Calculated properties

PET-MAD-S 1.6 (machine-learned potential) predicts that rhombohedral InB4NSb4 in R3m has an elastic stiffness c44 of 41.38 GPa, a Poisson's ratio (Voigt–Reuss–Hill average) of 0.241, a longitudinal acoustic velocity (polycrystalline average) of 5.373 km/s, an aggregate shear-wave velocity VS of 3.137 km/s and a Debye temperature ΘD from the average sound velocity of 396.9 K.
PET-OMat-S (machine-learned potential) gives tetragonal Hg3SSe2 in I-4m2 an elastic stiffness c44 of 22.67 GPa, a Poisson's ratio (Voigt–Reuss–Hill average) of 0.342, a longitudinal acoustic velocity (polycrystalline average) of 2.915 km/s, an aggregate shear-wave velocity VS of 1.428 km/s and a Debye temperature ΘD from the average sound velocity of 154.5 K.
DFT-PBEsol gives tetragonal BaLa3Zn2 in P4mm an elastic stiffness c44 of 19.72 GPa, a Poisson's ratio (Voigt–Reuss–Hill average) of 0.223, a longitudinal acoustic velocity (polycrystalline average) of 2.939 km/s, an aggregate shear-wave velocity VS of 1.756 km/s and a Debye temperature ΘD from the average sound velocity of 184.4 K.
vdW-DF-cx gives cubic InCdF3 in Pm-3m an elastic stiffness c44 of 14.03 GPa, a Poisson's ratio (Voigt–Reuss–Hill average) of 0.362, a longitudinal acoustic velocity (polycrystalline average) of 4.418 km/s, an aggregate shear-wave velocity VS of 2.053 km/s and a Debye temperature ΘD from the average sound velocity of 267.5 K.
PET-OMat-S (machine-learned potential) gives trigonal In2BP2Sb in P3m1 (remark: doubtful: the cell is unstable against strain in DFT) an elastic stiffness c44 of 24.41 GPa, a Poisson's ratio (Voigt–Reuss–Hill average) of 0.414 and an empirical Vickers hardness estimate of 1.410 GPa.
Stillinger-Weber (force field) predicts that HgZn3Se2Te2 in P3m1 has an elastic stiffness c44 of 19.64 GPa, a Poisson's ratio (Voigt–Reuss–Hill average) of 0.337, a longitudinal acoustic velocity (polycrystalline average) of 3.845 km/s, an aggregate shear-wave velocity VS of 1.905 km/s and a Debye temperature ΘD from the average sound velocity of 213.4 K.
PET-MAD-S 1.6 (machine-learned potential) gives tetragonal ZrMoIr6 in P4/mmm an elastic stiffness c44 of 229.5 GPa, a Poisson's ratio (Voigt–Reuss–Hill average) of 0.201, a longitudinal acoustic velocity (polycrystalline average) of 5.242 km/s, an aggregate shear-wave velocity VS of 3.205 km/s and a Debye temperature ΘD from the average sound velocity of 427.7 K.
PET-OMat-S (machine-learned potential) predicts that trigonal Zn4SSe2Te in P3m1 has an elastic stiffness c44 of 20.25 GPa, a Poisson's ratio (Voigt–Reuss–Hill average) of 0.299, a longitudinal acoustic velocity (polycrystalline average) of 4.173 km/s, an aggregate shear-wave velocity VS of 2.236 km/s and a Debye temperature ΘD from the average sound velocity of 257.1 K.
PET-OMAD-S (machine-learned potential) gives tetragonal CuAuCdGeTe4 in I-4 an elastic stiffness c44 of 21.15 GPa, a Poisson's ratio (Voigt–Reuss–Hill average) of 0.360, a longitudinal acoustic velocity (polycrystalline average) of 3.264 km/s, an aggregate shear-wave velocity VS of 1.528 km/s and a Debye temperature ΘD from the average sound velocity of 165.7 K.
EAM (force field) predicts that tetragonal Pd5Ni in P4/mmm has an elastic stiffness c44 of 72.95 GPa, a Poisson's ratio (Voigt–Reuss–Hill average) of 0.375, a longitudinal acoustic velocity (polycrystalline average) of 4.636 km/s, an aggregate shear-wave velocity VS of 2.073 km/s and a Debye temperature ΘD from the average sound velocity of 287.3 K.
SevenNet-0 (machine-learned potential) gives tetragonal Ta3Cu2 in I4/mmm an elastic stiffness c44 of 36.66 GPa, a Poisson's ratio (Voigt–Reuss–Hill average) of 0.442, a longitudinal acoustic velocity (polycrystalline average) of 4.088 km/s, an aggregate shear-wave velocity VS of 1.317 km/s and a Debye temperature ΘD from the average sound velocity of 177.2 K.
MACE-MPA-0 (machine-learned potential) gives rhombohedral MgGeS3 in R-3 an elastic stiffness c44 of 18.44 GPa, a Poisson's ratio (Voigt–Reuss–Hill average) of 0.345, a longitudinal acoustic velocity (polycrystalline average) of 5.542 km/s, an aggregate shear-wave velocity VS of 2.697 km/s and a Debye temperature ΘD from the average sound velocity of 336.0 K.